{"compound": "V_O–F complex near the m-HfO2(001)/a-SiO2 interface", "system": "0.6 Å into the amorphous SiO2 from interface 1", "method": "HSE", "remark": "one site in one model; includes a wider rearrangement of the stack; its depth differs with its charge; this method missed its lab check", "defect level (+1/-1) measured from the valence band edge of monoclinic HfO2 [eV]": 5.01}